DFT results

Formula, Method, Energy change from the start [eV]
"Si: silicon with 2 B added and 1 Si removed, structure c02dc7", DFT (r2SCAN), -0.81
"HfO2: polar orthorhombic HfO2 with 1 O, 1 Si, 1 Y and 1 H added, and 2 Hf removed, in charge state −2, structure deeffa", PBEsol, -0.53
"MoS2: monolayer MoS2 with 2 C and 1 O added, and 2 S removed, structure 44f22a", PBEsol, -0.68
"Al2O3: α-Al2O3 with 1 Hf added, and 1 Al and 2 O removed, in charge state +1, structure cdc73e", PBEsol, 0.49
"GaN: GaN with 1 O and 3 H added, and 1 Ga and 1 N removed, in charge state +1, structure 9ed59a", PBEsol, -3.16
"Ru: the Ru(0001) surface with 1 F and 2 Ru added, structure 84b867", PBEsol, 0.31
"SiO2: α-quartz with 3 C added, structure af207e", PBEsol, -5.91
"SiC: 4H-SiC with 2 C and 1 O added, and 1 Si removed, in charge state −1, structure 91a68a", PBEsol, -15.28
"AlN: AlN with 1 B, 1 Sc and 1 H added, and 2 Al removed, in charge state −1, structure 7a395b", PBEsol, -1.82
"GaAs: GaAs with 1 As, 1 Zn and 1 H added, and 2 Ga removed, in charge state −2, structure 379ac4", PBEsol, -0.60
"BN: monolayer hexagonal BN with 3 C added and 1 N removed, structure 89190d", PBEsol, 1.45
"ZrO2: monoclinic ZrO2 with 1 Cl, 1 Nb and 1 O added, and 1 Zr removed, structure 30669a", DFT (r2SCAN), -1.08